Calculated properties

## Co(CO)$_3$* dissociation into Co(CO)$_2$* and CO* on the Al/Co-terminated CoAl(110) surface
harmonic transition-state theory on RPBE//rev-vdW-DF2 results
remark: a ligand is bound by another atom than usual; may include the slab's own magnetism; an earlier saddle may be higher
base-10 logarithm of the per-site reverse rate constant in s⁻¹ at 300 °C and unit coverages: 5.5

## germanium-doped R3m InGaZnO$_4$ with a dopant concentration of 1.4×10²¹ cm⁻³ (11.1% of the zinc sites), layered Ga/Zn ordering, periodically repeated neutral impurities of C$_s$ symmetry, r2SCAN lattice of the pure host crystal, spin-orbit coupling not included
TASK on r²SCAN geometries results
remark: not checked against measurements
folding-corrected band slope dE/dk at the Fermi surface relative to the undoped band's: 1.06
spectral weight of the unfolded band at the Fermi surface: 92 %
Ge band character at E$_F$: 3.7 %
site-projected band weight at the Fermi surface (replaced atom, before doping): 1.1 %

## amorphous In-Ga mixed oxide with a molar In-to-Ga ratio of 1:2, Ga atom (neighbours O at 1.86, 1.92, 2.11 and 2.25 Å; H at 1.53 Å; nearest metal Ga at 2.85 Å; 1.53 Å from the defect) at an O vacancy holding two H (charge 0; as two H on metals; the missing O was bonded to 2 In and 1 Ga; nearest metals Ga at 1.9 Å, Ga at 2.7 Å, In at 2.9 Å, Ga at 3.2 Å and In at 3.3 Å)
r²SCAN ΔSCF results
remark: not checked against measurements; a learned potential made the glass
Ga 2p core-level binding energy shift relative to the Ga average in the defect-free film: -0.01 eV

## 0.25 ML O(fcc)/Ir(111)-(2×2), F atom (bonded to Ta; F-Ta 1.88 Å) of intact adsorbed TaF5, surface coverage 0.98 nm⁻²
PBEsol ΔSCF on r²SCAN+rVV10 geometries results
remark: its lab check passed, but had no case like this; a bond of the surface opens
F 1s core-level binding energy (CLBE, Fermi-level reference, aligned to one measured peak): 683.58 eV

## GaN(0001) with 75% of the surface Ga atoms terminated by OH and 25% by H$_2$O, etch step *Ga + *OH + HBr(g) → *Ga-Br + H2O(g) (HBr turning OH into H2O), simulation cell with a 1.05 nm² cross-section parallel to the surface
r²SCAN+rVV10 results
remark: not checked against measurements; the polar slab has an unscreened field; the surface is metastable, as it has a lower form
ΔE$_{rxn}$ (separated reactants → separated products, most favourable site found): -0.69 eV

## N1 Ta1 in P-6m2, No. 187, interstitial phosphorus diffusion, P replacing N at rest, the N atom expelled, D along [001] (slowest direction)
r²SCAN+rVV10 + harmonic transition-state theory on rescaled r²SCAN geometries and vibrations results
remark: not checked against measurements; the small cell strains the interstitial, raising its energy; the small cell strains the saddle, raising its energy; a lower path may have been missed; most of the impurity would be trapped at vacancies, so a measured diffusivity would be lower
common logarithm of the diffusion constant in m² s⁻¹ at 100 °C: -84.0
common logarithm of the diffusion constant in m² s⁻¹ at 400 °C: -49.3
common logarithm of the diffusion constant in m² s⁻¹ at 800 °C: -33.2
diffusion E$_a$ (local Arrhenius slope, 400 °C): 5.77 eV
log₁₀[D₀/(m² s⁻¹)] at 400 °C: -6.1

## β2(2×4) GaAs (001) slab with an otherwise bare surface, reaction PH2* + H* → PH* + H2(g) (elimination from an adsorbed fragment; the group's H leaves with the other site's H) at a threefold atom at the trench's edge and the dimer atom that it bears (Ga-PH2 and As-H), cell cross-section 2.55 nm² parallel to the surface
HSE06-D3(BJ)//r²SCAN+rVV10 results
remark: not checked against measurements; the path's product lies well above the lowest
E$_b$,rev referenced to the adsorbed products: 0.81 eV

## otherwise hydrogen-saturated 2×1 silicon (001) surface, band of the symmetric Si-B stretch of BH2 bonded to two Si (one mode per cell) at the reacting site after the step B2H6(g) → BH3* + BH3(g) (at the two atoms of one dimer (bare Si and bare Si)), cell covering 2.4 square nanometres
rev-vdW-DF2 results
remark: not checked against measurements; the product may have lower forms
IR intensity per cell with the field normal to the surface: 0.3 km/mol

## In-Ga-Zn oxide (amorphous, 1:4:1 metal atomic ratio), O atom (of a hydroxyl; neighbours Ga at 1.90 Å (which has 4 O), Ga at 2.05 Å (5 O); H at 0.984 Å; 0.98 Å from the defect) at interstitial H (charge +1; as a hydroxyl; nearest metals Ga at 2.4 Å, Ga at 2.4 Å, Ga at 2.8 Å, Zn at 3.0 Å and Ga at 3.1 Å), broadened by 1 eV, energy scale aligned to the experimental peak of ZnO
r²SCAN with a full core hole results
remark: such values missed their lab check; a learned potential made the glass
photon energy at which the O K-edge absorption cross section first reaches 0.25 Mb: 533.97 eV
center of gravity of the O K-edge absorption from 528 to 548 eV: 539.33 eV
O K-edge NEXAFS peak energy (sole peak): 536.8 eV

## an adatom of Cl on the S face on free-standing monolayer MoSSe (Janus 2H)
DFT-HSE06 results
remark: not checked against measurements
neutral-state formation energy with gaseous Cl$_2$ as the reference phase: 0.73 eV

## α-cristobalite SiO2(101) with 4.9 single silanols per nm², reaction O-GaEt2* + NH2 → O-GaEt(CH2CH2)* + NH3 (hydrogen abstraction by a radical; following O-H* + GaEt3 → O-GaEt2* + C2H6; the grafted Ga is bonded to one O and one OH of the surface), 1.63 nm² cell
r²SCAN+rVV10 results
remark: not checked against measurements
energy of the separated products relative to the separated reactants: -0.54 eV
pre-desorption reaction energy E$_{rxn}$ (vs. separated reactants): -1.24 eV
desorption energy of the gas-phase product: 0.69 eV

## amorphous Ga-Zn mixed oxide with a molar Ga-to-Zn ratio of 1:5, O atom (bonded to 4 Zn; 3.23 Å from the defect) at an O vacancy (charge 0; the missing O was bonded to 1 Ga and 3 Zn; nearest metals Ga at 1.5 Å, Zn at 1.6 Å, Zn at 2.7 Å, Zn at 2.8 Å and Zn at 3.1 Å)
LAK on r²SCAN geometries results
remark: such values missed their lab check; a learned potential made the glass
C_Q(¹⁷O): -1.73 MHz

## third TS in the aqueous-phase Sn-O bond cleavage of Sn(OH)-OSnOH (a cluster model of SnO) by H$_2$O$_2$ without breaking its O-O bond, 3 further explicit waters, etchant at 1 mol/L, a path on which the metal first binds the new group; at this point: Sn-O breaks and H transfer
B3LYP-D4/C-PCM results
interatomic distance r(Sn-O) for the bond to the departing group: 3.161 angstrom
imaginary frequency magnitude: 43 cm-1

## alpha-Al2O3 in R-3c, F on O's site, charge -1, C1 symmetry
RPBE at r²SCAN's lattice results
d$_{min}$(F–Al) at the defect: 1.763 angstrom

## 4H-SiC, magnesium–oxygen complex (Mg$_\text{Si}$–O$_\text{i}$), 4H polytype, charge -1, spin 1/2, on the quasi-cubic site of Si, about Cs symmetry, nucleus: Mg with 1 O at 1.94 Å and 4 C at 2.05 to 2.34 Å, part of the defect, 2.34 Å from the atom with the most spin
PBEsol on HSE06 geometries results
e²qQ/h for ²⁵Mg: 17.9 MHz
net unpaired spin inside the atomic Voronoi polyhedron: 0.022 electrons

## a Si dangling bond (backed by three Si) with added F near the interface of HfSiO4 on Si(001), 0.7 Å into the Si from interface 1, the upper (001) face of Si against HfSiO4
HISS results
remark: one site in one model; shallow levels aren't counted; a lower structure may be missing
stable defect charge state q from VBM to CBM of Si: 0.00 e

## Cl on N's site beside Cl on N's site in free-standing monolayer h-BN
rev-vdW-DF2 results
remark: the same atoms are lower as another defect; an unsure charge correction; such values missed their lab check
transition level ε(+/2+) measured from the VBM: -1.06 eV
defect level ε(+2/+1) with respect to the vacuum level: -7.03 eV
transition level ε(2-/-) measured from the VBM: 5.40 eV
defect level ε(-1/-2) with respect to the vacuum level: -0.57 eV

## Zn-doped Σ3 (112)[1-10] symmetric tilt grain boundary of fcc Rh, Rh substitutional site, 1.4 Å off the boundary plane, 1 solute/0.71 nm²
DFT-r2SCAN results
remark: this method missed its lab check
segregation energy ΔE$_{seg}$ from a bulk Rh substitutional site (negative if bound): -0.11 eV

## Ir1 O2 in P4$_2$/mnm, No. 136, P bound to the Ir vacancy, phosphorus with 6 O in its first coordination shell
r²SCAN+rVV10 on rescaled r²SCAN geometries results
remark: not checked against measurements
vacancy trapping energy of interstitial phosphorus neglecting zero-point energy (positive when trapping is favorable): 7.82 eV
energy released when the vacancy captures an interstitial P atom (positive if exothermic, with r²SCAN zero-point correction): 7.86 eV

## C1 Mo2 in Pbcn, No. 60, interstitial chlorine diffusion, highest saddle point for 3D diffusion, Cl coordinated by 4 Mo and 3 C, host C displaced from lattice sites
DFT-r2SCAN results
closest Cl-Mo contact: 2.17 angstrom
closest Cl-C contact: 2.57 angstrom
offset of the chlorine atom from the closest occupied molybdenum site (perfect-crystal position): 1.70 angstrom
distance from Cl to the nearest C vacancy: 1.8 angstrom

## beta-Ga2O3 in C2/m, Fe on Ga's site next to Li on Ga's site, charge +1, spin 3, on the Ga site with 4 O at a mean 1.84 Å and the Ga site with 6 O at a mean 2.00 Å, about C1 symmetry, nucleus: O with 3 Ga at 1.85 to 2.01 Å, 5.79 Å from the atom with the most spin
r²SCAN on HSE06 geometries results
quadrupolar coupling constant χ of oxygen-17: 2.23 MHz
net unpaired spin inside the atomic Voronoi polyhedron: 0.187 electrons

## bare TiN(100), C atom (bonded to 3 H and B, and to Ti of the surface; one of 2 alike) of intact adsorbed BMe3, coverage 0.86 per nm²
r²SCAN ΔSCF on r²SCAN+rVV10 geometries results
remark: its lab check passed, but had no case like this; the hole is probably overscreened in this small cell
C 1s core-level binding energy (CLBE, Fermi-level reference, aligned to one measured peak): 284.66 eV

## S-doped rutile TiO$_2$ (1 S replacing O in 16 formula units), stress-free, space group Fmm2, the ideal rutile cell's axes a ≤ b
DFT (LDA) results
remark: not checked against measurements; the rutile cell can't hold a distortion that may lower it; the cell is polar, so this may be a frozen ferroelectric's response; undoped rutile TiO2 comes out much too soft; includes local shifts around the defects
ionic polarisation using formal charges: 2.7 μC cm⁻²

## zircon-type ZrSiO$_4$, phosphorus–yttrium complex (P$_\text{Si}$–Y$_\text{Zr}$), charge 0, atom: O with 1 P at 1.53 Å, 1 Zr at 2.23 Å and 1 Y at 2.44 Å, 1.5 Å from the defect
HSE06 ΔSCF on r²SCAN geometries results
remark: such values missed their lab check
ΔBE(O 1s) vs. defect-free bulk: 0.91 eV

## amorphous Ga-Zn mixed oxide with a molar Ga-to-Zn ratio of 1:2, O atom (bonded to 4 Zn; 3.81 Å from the defect) at interstitial H (charge +1; as a hydroxyl; nearest metals Ga at 2.5 Å, Zn at 2.5 Å, Zn at 2.8 Å, Ga at 3.0 Å and Zn at 3.3 Å)
LAK on r²SCAN geometries results
remark: such values missed their lab check; a learned potential made the glass; includes a lasting rearrangement of the glass; the sign means little, as η is near 1
C_Q(¹⁷O): 1.91 MHz

## Zn substituting for Al at the 180° domain wall on (10-10) in wurtzite AlN, zigzag IDB* wall, defect charge q = -1, A$_{wall}$ = 185 Å² per defect, flat-wall switching path
r²SCAN+rVV10 results
remark: not checked against measurements; uncorrected for its images' field, which can attract the wall
domain-wall step barrier through the defect, easier direction: 5.646 eV
barrier to the wall stepping through the defect in the less favorable direction: 5.874 eV
ΔE$_{barrier}$ for the DW to pass the defect, overall, easier direction: 6.128 eV
overall barrier to wall passage through the defect, higher-barrier direction: 6.143 eV

## gas-phase dissociative ionization e⁻ + GaMe3(OMe2) → GaMe3⁺ + Me2O + 2 e⁻
CCSD(T)//ωB97X-D3(BJ) results
remark: not checked against measurements
thermodynamic threshold energy at 0 K: 9.25 eV

## amorphous In-Zn oxide (In:Zn = 1:2), Zn atom (bonded to 4 O; 2.60 Å from the defect) at an O vacancy holding two H (charge 0; as two H on metals; the missing O was bonded to 1 In and 3 Zn; nearest metals Zn at 1.8 Å, In at 1.8 Å, Zn at 2.2 Å, Zn at 2.7 Å and In at 3.2 Å)
HSE06 on r²SCAN geometries results
remark: such values missed their lab check; a learned potential made the glass
C_Q(⁶⁷Zn): -14.9 MHz

## dangling bond on Si back-bonded to one Ge, one O and one Si near the interface between SiO$_2$ and Si$_{0.5}$Ge$_{0.5}$(001) strained to the Si lattice, 0.7 Å into the Si0.5Ge0.5 from interface 2, total charge 0, reaction: Si-H + H′2 → Si-H′ + HH′
DFT-r2SCAN results
remark: one path at one site in one model; the reactants have a lower arrangement; the same calculation in HSE06 missed its lab check
E$_a$ (forward): 1.59 eV

## rutile SnO2 in P42/mnm, Zn on Sn's site next to interstitial H, charge -1, C1 symmetry, local vibrational mode: the highest of 2, mainly a stretch of O-H
RPBE at r²SCAN's lattice results
remark: rough, as the stretch pulls hard on its neighbours
harmonic vibrational wavenumber: 3403 cm-1

## clean Au(111), ordered monolayer of the phosphonic acid C11H25O4P (R-PO(OH)2 → RPO3H* + ½ H2, R = 11-hydroxyundecyl), 3.92 × 10¹⁴ molecules/cm², 2 per cell
rev-vdW-DF2 results
remark: this kind of calculation missed its lab check; such tilts were far too large; without the herringbone reconstruction
average angle between the molecular tails and the surface normal: 45.5 degrees

## second activated complex formed as water breaks the Ge–Si bond of GeH$_2$(OH)-SiH$_3$ (a cluster mimicking SiGe) with the help of NH$_3$ in an aqueous medium, 3 further explicit waters, etchant at 1 mol/L, direct path with no adduct; at this point: H transfer
B3LYP-D4/C-PCM results
interatomic distance r(Ge-Si) for the bond to the departing group: 4.183 angstrom
imaginary frequency magnitude: 1134 cm-1